Computed values

PdPt₂Ti₂ in P4/mbm by DFT-PBEsol => formation energy from the elements -0.79 eV atom⁻¹
Ti₅ZrC₆ in C2/m by DFT-PBEsol => formation energy from the elements -0.88 eV atom⁻¹
AlGaSb₂ in C222 by DFT-r2SCAN => formation energy from the elements 0.08 eV atom⁻¹
AlInAsSb in Pmn2₁ by SG4 (remark: doubtful: it includes the strain energy of another functional's geometry) => formation energy from the elements -0.11 eV atom⁻¹
Al₃RhRu₂ in P-3m1 by DFT-PBEsol => formation energy from the elements -0.81 eV atom⁻¹
Ba2Pt4InSn in P-3m1 by SevenNet-0 (machine-learned potential) => formation energy from the elements -0.73 eV atom⁻¹
Ti3Fe5RuSi3 in Imm2 by SevenNet-l3i5 (machine-learned potential) => formation energy from the elements -0.72 eV atom⁻¹
MgCd3Ta4Cu16 in P-43m by DFT-PBEsol => formation energy from the elements 0.12 eV atom⁻¹
Bi₂AlGa in I-42d by DFT-PBEsol => formation energy from the elements 0.08 eV atom⁻¹
ZrPtPdIn in F-43m by r2SCAN+SOC (remark: doubtful: it includes the strain energy of another functional's geometry) => formation energy from the elements -0.85 eV atom⁻¹
Zn₂Mg₂S₃Te in Cm by DFT-r2SCAN => formation energy from the elements -1.12 eV atom⁻¹
Cd₂Pd₂Sr₂Ba in C2/c by PET-OMat-S (machine-learned potential) => formation energy from the elements -0.45 eV atom⁻¹